At the vdW-DF2 level, InNi$_5$P (P4/mmm) shows a density of states N(E) averaged over approximately E$_F$ ± 0.2 eV of 0.292 states/eV per atom.

According to r2SCAN, AuBrCl$_3$K$_2$ (Amm2) has a volume per atom of 30.6 Å3/atom.